Computed values

According to r2SCAN+rVV10, Ag3Te2S (#63) has an Im ε_inter at ħω = 0.5 eV of 21, an Im ε_inter at ħω = 0.75 eV of 14, an Im ε_inter at ħω = 1 eV of 4.4, an Im ε_inter at ħω = 1.25 eV of 4.8, an Im ε_inter at ħω = 1.5 eV of 5.5 and an Im ε_inter at ħω = 2 eV of 5.4. At the r2SCAN level, Mg2Ag6Ga (#136) shows an Im ε_inter at ħω = 0.5 eV of 90, an Im ε_inter at ħω = 0.75 eV of 61, an Im ε_inter at ħω = 1 eV of 49, an Im ε_inter at ħω = 1.25 eV of 25, an Im ε_inter at ħω = 1.5 eV of 15 and an Im ε_inter at ħω = 2 eV of 11. According to r2SCAN, La3Mg2Zn (Cmmm) has an Im ε_inter at ħω = 3 eV of 8.9 and an Im ε_inter at ħω = 5 eV of 5.1. According to r2SCAN, MoPt2Zn (#123) has an Im ε_inter at ħω = 3 eV of 19 and an Im ε_inter at ħω = 5 eV of 9.9. According to r2SCAN, Ti4GaSi7 (#119) has an Im ε_inter at ħω = 0.5 eV of 33, an Im ε_inter at ħω = 0.75 eV of 36, an Im ε_inter at ħω = 1 eV of 36, an Im ε_inter at ħω = 1.25 eV of 31, an Im ε_inter at ħω = 1.5 eV of 23 and an Im ε_inter at ħω = 2 eV of 27. According to r2SCAN, Pd6Ge2Sb (#189) has an Im ε_inter at ħω = 0.5 eV of 59, an Im ε_inter at ħω = 0.75 eV of 39, an Im ε_inter at ħω = 1 eV of 43, an Im ε_inter at ħω = 1.25 eV of 29, an Im ε_inter at ħω = 1.5 eV of 23 and an Im ε_inter at ħω = 2 eV of 22. At the r2SCAN level, CuAu5Zn6 (#71) shows an Im ε_inter at ħω = 0.5 eV of 68, an Im ε_inter at ħω = 0.75 eV of 27, an Im ε_inter at ħω = 1 eV of 11, an Im ε_inter at ħω = 1.25 eV of 6.0, an Im ε_inter at ħω = 1.5 eV of 4.5 and an Im ε_inter at ħω = 2 eV of 9.8. According to r2SCAN, U2ScB6C3 (#191) has an Im ε_inter at ħω = 0.5 eV of 48, an Im ε_inter at ħω = 0.75 eV of 40, an Im ε_inter at ħω = 1 eV of 30, an Im ε_inter at ħω = 1.25 eV of 29, an Im ε_inter at ħω = 1.5 eV of 22 and an Im ε_inter at ħω = 2 eV of 16. At the r2SCAN level, Ti8RhPd3 (#123) shows an Im ε_inter at ħω = 0.5 eV of 56, an Im ε_inter at ħω = 0.75 eV of 43, an Im ε_inter at ħω = 1 eV of 37, an Im ε_inter at ħω = 1.25 eV of 35, an Im ε_inter at ħω = 1.5 eV of 35 and an Im ε_inter at ħω = 2 eV of 29. At the r2SCAN level, Mg6In5Al (#71) shows an Im ε_inter at ħω = 3 eV of 6.5 and an Im ε_inter at ħω = 5 eV of 1.2. At the r2SCAN level, V3Fe (#123) shows an Im ε_inter at ħω = 3 eV of 24 and an Im ε_inter at ħω = 5 eV of 9.2. At the r2SCAN level, Ba2ScPd7P3 (#119) shows an Im ε_inter at ħω = 0.5 eV of 63, an Im ε_inter at ħω = 0.75 eV of 25, an Im ε_inter at ħω = 1 eV of 20, an Im ε_inter at ħω = 1.25 eV of 15, an Im ε_inter at ħω = 1.5 eV of 16 and an Im ε_inter at ħω = 2 eV of 14. At the r2SCAN level, Zr4N3 (C2/m) shows an Im ε_inter at ħω = 0.5 eV of 35, an Im ε_inter at ħω = 0.75 eV of 23, an Im ε_inter at ħω = 1 eV of 20, an Im ε_inter at ħω = 1.25 eV of 19, an Im ε_inter at ħω = 1.5 eV of 21 and an Im ε_inter at ħω = 2 eV of 16. According to r2SCAN, Sc5Se4S (#71) has an Im ε_inter at ħω = 3 eV of 0.88 and an Im ε_inter at ħω = 5 eV of 7.6. According to r2SCAN, Ni2IrZn8 (#65) has an Im ε_inter at ħω = 3 eV of 10 and an Im ε_inter at ħω = 5 eV of 6.7. According to r2SCAN, Zr3Al3Si2 (#189) has an Im ε_inter at ħω = 0.5 eV of 25, an Im ε_inter at ħω = 0.75 eV of 60, an Im ε_inter at ħω = 1 eV of 40, an Im ε_inter at ħω = 1.25 eV of 29, an Im ε_inter at ħω = 1.5 eV of 26 and an Im ε_inter at ħω = 2 eV of 24.